Calculated properties

amorphous InGaZnO4 (cooled at 3 K/ps), O atom (neighbours Ga at 1.80 Å (which has 4 O), Zn at 1.96 Å (4 O), Zn at 1.99 Å (5 O); 3.98 Å from the defect) at an O vacancy holding one H (charge -1; as H on metal; the missing O was bonded to 2 In and 2 Zn; nearest metals In at 1.7 Å, Zn at 1.9 Å, In at 2.1 Å, Zn at 2.4 Å and Ga at 3.4 Å) by LAK on r2SCAN geometries (remark: such values missed their lab check; a learned potential made the glass; it may ionize in a larger cell; metals trap two of the electrons, and in HSE06 such forms are almost never as stable as charge +1) -> ¹⁷O C_Q -4.34 MHz, EFG tensor asymmetry 0.83
a-InGaZnO (In:Ga:Zn = 10:1:1), O atom (bonded to 3 In and 1 Zn; 3.16 Å from the defect) at an O vacancy (charge +2; the missing O was bonded to 2 In and 1 Zn; nearest metals In at 2.4 Å, Zn at 2.5 Å, In at 2.6 Å, In at 3.3 Å and In at 3.6 Å) by HSE06 on r2SCAN geometries (remark: such values missed their lab check; a learned potential made the glass; the structure isn't a minimum in HSE06; includes a lasting rearrangement of the glass) -> ¹⁷O C_Q -4.00 MHz
amorphous indium-gallium oxide (3:1 In:Ga), O atom (bonded to 3 Ga; 3.11 Å from the defect) at an O vacancy holding one H (charge -1; as H on metal; the missing O was bonded to 3 In and 1 Ga; nearest metals In at 2.1 Å, In at 2.2 Å, Ga at 2.5 Å, In at 2.7 Å and In at 3.6 Å) by r2SCAN meta-GGA (remark: such values missed their lab check; a learned potential made the glass; it may ionize in a larger cell; metals trap two of the electrons, and in HSE06 such forms are almost never as stable as charge +1) -> ¹⁷O C_Q 5.04 MHz, EFG tensor asymmetry 0.14
amorphous Ga-Zn oxide (Ga:Zn = 1:1), O atom (bonded to 2 Ga and 1 Zn at 1.84 to 2.02 Å), defect-free, quenched sample 5 by LAK on r2SCAN geometries (remark: such values missed their lab check; a learned potential made the glass) -> ¹⁷O C_Q 5.07 MHz
amorphous In-Zn oxide (In:Zn = 1:2), O atom (bonded to 2 In and 2 Zn at 1.92 to 2.40 Å), defect-free, quenched sample 7 by r2SCAN with semicore states (remark: such values missed their lab check; a learned potential made the glass; the sign means little, as η is near 1) -> ¹⁷O C_Q 2.82 MHz
amorphous-phase Ga$_2$O$_3$, O atom (bonded to 3 Ga; 3.15 Å from the defect) at an O vacancy holding two H (charge +2; as one H on metal and a hydroxyl; the missing O was bonded to 3 Ga; nearest metals Ga at 1.8 Å, Ga at 1.8 Å, Ga at 2.3 Å, Ga at 2.9 Å and Ga at 3.3 Å) by HSE06 on r2SCAN geometries (remark: such values missed their lab check; a learned potential made the glass) -> ¹⁷O C_Q 6.08 MHz
a-InGaZnO (In:Ga:Zn = 4:1:1), O atom (bonded to 1 In, 1 Ga and 1 Zn; 3.40 Å from the defect) at an O vacancy (charge 0; the missing O was bonded to 4 In; nearest metals In at 2.0 Å, In at 2.1 Å, In at 2.5 Å, In at 2.7 Å and Ga at 3.4 Å) by HSE06 on r2SCAN geometries (remark: such values missed their lab check; a learned potential made the glass) -> ¹⁷O C_Q 5.44 MHz
amorphous indium-zinc oxide (1:5 In:Zn), O atom (bonded to 4 Zn; 3.97 Å from the defect) at interstitial H (charge +1; as a hydroxyl; nearest metals Zn at 2.3 Å, Zn at 2.4 Å, Zn at 2.5 Å, Zn at 2.5 Å and Zn at 2.8 Å) by r2SCAN meta-GGA (remark: such values missed their lab check; a learned potential made the glass) -> ¹⁷O C_Q -3.03 MHz, EFG tensor asymmetry 0.71
amorphous In-Ga-Zn oxide (In:Ga:Zn = 3:1:1), O atom (bonded to 2 In and 1 Ga; 2.95 Å from the defect) at an O vacancy holding one H (charge +1; as H on metal; the missing O was bonded to 2 In, 1 Ga and 1 Zn; nearest metals Ga at 1.7 Å, In at 2.2 Å, In at 2.3 Å, Zn at 2.7 Å and Ga at 3.2 Å) by HSE06 on r2SCAN geometries (remark: such values missed their lab check; a learned potential made the glass; includes a lasting rearrangement of the glass) -> ¹⁷O C_Q 5.31 MHz
amorphous gallium-zinc oxide (2:1 Ga:Zn), O atom (bonded to 3 Ga; 2.25 Å from the defect) at interstitial H (charge -1; as a hydroxyl; nearest metals Ga at 2.4 Å, Zn at 2.5 Å, Zn at 2.7 Å, Ga at 3.2 Å and Ga at 3.2 Å) by LAK on r2SCAN geometries (remark: such values missed their lab check; a learned potential made the glass; metals trap two of the electrons) -> ¹⁷O C_Q 5.46 MHz
amorphous gallium-zinc oxide (1:5 Ga:Zn), O atom (bonded to 4 Zn; 3.11 Å from the defect) at an O vacancy holding one H (charge +1; as H on metal; the missing O was bonded to 1 Ga and 2 Zn; nearest metals Zn at 1.7 Å, Zn at 1.9 Å, Ga at 2.4 Å, Zn at 2.8 Å and Zn at 2.8 Å) by r2SCAN meta-GGA (remark: such values missed their lab check; a learned potential made the glass; the sign means little, as η is near 1) -> ¹⁷O C_Q 2.21 MHz, EFG tensor asymmetry 0.98
amorphous In-Ga oxide (In:Ga = 1:5), O atom (bonded to 2 Ga at 1.81 to 1.83 Å) (the higher in coupling of 2 such), defect-free, quenched sample 6 by r2SCAN with semicore states (remark: such values missed their lab check; a learned potential made the glass) -> ¹⁷O C_Q 5.64 MHz
amorphous In-Ga-Zn oxide (In:Ga:Zn = 1:2:1), O atom (bonded to 2 In, 1 Ga and 1 Zn; to 1 In, 1 Ga and 1 Zn without the defect; 2.58 Å from the defect) at an O vacancy with two H 2.2 and 4.7 Å away (charge +2; as one H on metal and a hydroxyl; the missing O was bonded to 2 In, 1 Ga and 1 Zn; the metals nearest to the vacant site are Zn at 2.0 Å, Ga at 2.1 Å, In at 2.5 Å, In at 2.9 Å and Ga at 3.2 Å) by r2SCAN meta-GGA (remark: such values missed their lab check; a learned potential made the glass) -> ¹⁷O C_Q 1.75 MHz, EFG tensor asymmetry 0.82
amorphous indium-zinc oxide (2:1 In:Zn), O atom (bonded to 3 In and 2 Zn; to 2 In and 2 Zn without the defect; 3.89 Å from the defect) at an O vacancy (charge +2; the missing O was bonded to 4 In and 1 Zn; nearest metals In at 2.3 Å, In at 2.3 Å, Zn at 2.4 Å, In at 2.4 Å and In at 2.5 Å) by LAK on r2SCAN geometries (remark: such values missed their lab check; a learned potential made the glass) -> ¹⁷O C_Q -1.15 MHz
amorphous indium-gallium oxide (2:1 In:Ga), O atom (bonded to 2 In and 1 Ga; 1.54 Å from the defect) at interstitial H (charge +1; as a hydroxyl; nearest metals In at 2.5 Å, In at 2.6 Å, In at 2.8 Å, Ga at 2.8 Å and In at 3.1 Å) by LAK on r2SCAN geometries (remark: such values missed their lab check; a learned potential made the glass; the sign means little, as η is near 1) -> ¹⁷O C_Q 2.09 MHz
amorphous gallium-zinc oxide (1:2 Ga:Zn), O atom (neighbours Ga at 1.89 Å (which has 5 O), Zn at 1.96 Å (3 O), Zn at 1.97 Å (4 O), Zn at 2.02 Å (4 O); 2.76 Å from the defect) at an O vacancy holding one H (charge +1; as H on metal; the missing O was bonded to 1 Ga and 2 Zn; nearest metals Ga at 1.7 Å, Zn at 1.9 Å, Zn at 3.3 Å, Zn at 3.3 Å and Ga at 3.3 Å) by LAK on r2SCAN geometries (remark: such values missed their lab check; a learned potential made the glass) -> ¹⁷O C_Q 2.86 MHz, EFG tensor asymmetry 0.84